* scandium indium nitride Sc3InN4 (#65): SevenNet-0 (machine-learned potential) energy relative to the C2/m order with 42% unlike pairs 5.381 meV/atom